compound & space group & case & method & remark & result \\
\hline
transfer of one (CH$_3$)$_3$CN ligand from adsorbed Mo((CH$_3$)$_3$CN)2 to the Mo(321) surface (leaving adsorbed Mo((CH$_3$)$_3$CN)) & - & - & r2SCAN+rVV10//rev-vdW-DF2 & this method puts whole depositions too far uphill & reaction energy (each species adsorbed separately) -0.03 eV \\
Ni adatom on MnP-structured NiSi(011) with Si termination & - & unreconstructed surface, lowest-energy termination & RPBE & the same calculation in r2SCAN missed its lab check on pure metals' adatoms & migration barrier (along [100]) 0.80 eV; activation energy of diffusion, formation plus migration (along [100], stoichiometric crystal at 300 °C) 1.77 eV; migration barrier (across [100]) 0.59 eV; activation energy of diffusion, formation plus migration (across [100], stoichiometric crystal at 300 °C) 1.56 eV \\
clean wurtzite ZnO(10-10) surface & - & reaction ZnCl2* + pyridine(g) → ZnCl2(py)* (py = pyridine) at a top Zn atom (originally bonded to 3 O), 1.34 nm² slab cell & ωB97M-V//r2SCAN+rVV10 & not checked against measurements; a state may be metastable & reaction energy of the ligand's uptake -1.29 eV \\
3C-SiC & F-43m & interstitial Ni, neutral & r2SCAN + T-matrix and Boltzmann transport & this method missed its lab check; may not be converged in the phonon mesh & threshold defect concentration (lowering the lattice thermal conductivity at 300 K by 10%) 2.9e+18 cm⁻³; threshold defect concentration (lowering the lattice thermal conductivity at 300 K by 50%) 8.3e+19 cm⁻³ \\
β-Si$_3$N$_4$(0001) with NH$_2$ and NH coverages of 6.0 and 6.0 nm⁻² & - & etch step (*N)2(*NH)SiCl + HF(g) → (*N)2SiClF···*NH2 (HF adding across the Si-N back bond (to *NH)), A$_{cell}$ = 1.50 nm² & rev-vdW-DF2//r2SCAN+rVV10 & r2SCAN+rVV10 missed its lab check on barriers & activation barrier (from the adsorbed state) 1.46 eV; transition-state energy (relative to the separated reactants) 0.76 eV; reverse barrier 0.54 eV \\
O in place of one W atom 1.2 Å below the Si-terminated tetragonal WSi2(112) surface & - & O relaxes off the site & rev-vdW-DF2 & metastable, as the impurity lies lower away from the site & height of O above the clean surface's top atoms -0.33 Å; displacement of O from the lattice site 1.66 Å; distance from O to the nearest Si 1.79 Å; Bader charge of O -1.64 e; largest displacement of a host atom 0.74 Å \\
SiFCH$_3$* → CH$_3$* + SiF* on Si-terminated PtSi(011) (b < a < c) & - & - & rev-vdW-DF2 & not checked against measurements & reaction energy (each species adsorbed separately) -0.53 eV \\
Hf5Sn4 & P63/mcm & r2SCAN structure & r2SCAN with spin–orbit coupling & - & ballistic conductance per area (across the (0001) plane) 0.394 ×10¹⁵ S/m²; ballistic conductance per area (across the (10-10) plane) 0.250 ×10¹⁵ S/m²; ballistic conductance per area (across the (11-20) plane) 0.254 ×10¹⁵ S/m²; ballistic conductance per area (across the (10-11) plane) 0.353 ×10¹⁵ S/m² \\
interstitial hydrogen in amorphous indium gallium oxide (In:Ga = 3:1) & - & 180-atom model no. 7 & r²SCAN & a learned potential made the glass; not checked against measurements & mean energy over all O sites, relative to the most stable form found (charge +1) 0.77 eV; standard deviation of the energy over all O sites (charge +1) 0.38 eV \\
SiHBr adsorbate on the silicon-terminated (111) face of TiSi$_2$ in the C54 structure & - & - & RPBE//rev-vdW-DF2 & the same calculation in rev-vdW-DF2 missed its lab check & formation energy (against SiH4(g), HBr(g) and H2(g)) -0.84 eV \\
perovskite BaTiO3 with 4 Sn for Ti in 8 formula units & - & one quasi-random cell, stress-free, space group Cc & DD-PBE0 on r2SCAN+rVV10 geometries & not checked against measurements & theoretical band gap 4.53 eV \\
6-atom aluminum nucleus on clean θ-TaN(0001) (Ta-terminated) & - & non-reacted adsorption configuration & r2SCAN+rVV10 & this method missed its lab check; the program warned about an electronic state; the slab's magnetism may be an artefact & energy of the heaped or upright form less the flat-lying form 1.65 eV \\
gas-phase reaction Zn(OMe)2 → ZnH(OMe) + HCHO & - & - & transition-state theory on PBE0-D3(BJ) & not checked against measurements & log10 of the high-pressure rate constant in s⁻¹ (200 °C) -4.3; log10 of the high-pressure rate constant in s⁻¹ (300 °C) -1.2; log10 of the high-pressure rate constant in s⁻¹ (400 °C) 0.9 \\
Mo(CO)6 adsorbed on amorphous SiO2 with 4.1 F per nm² & - & coverage 0.69 per nm², intact & r2SCAN+rVV10 & one small patch, and a learned potential made the glass; the surface is metastable, as it has a lower form & shortest nonbonded distance from adsorbate O to surface Si 3.18 Å; largest change in Mo-C bond length on adsorption -0.011 Å \\
P in place of one Co atom in the top plane of the ferromagnetic Co(0001) surface & - & - & rev-vdW-DF2 & - & height of P above the clean surface's top atoms -0.01 Å; displacement of P from the lattice site 0.01 Å; distance from P to the nearest Co 2.42 Å; Bader charge of P -0.52 e; change in the slab's magnetic moment -2.5 μB; largest displacement of a host atom 0.03 Å \\
single Re atom on free-standing monolayer 1H-MoS$_2$ with one S of the top layer substituted by O & - & - & HSE06+rVV10 on r2SCAN+rVV10 geometries & not checked against measurements; a trap on the path costs more to leave; from below, a trap on the path costs more to leave & barrier to pass through the sheet from where it lands (from above) 1.05 eV; barrier to pass through the sheet from where it lands (from below) 0.81 eV \\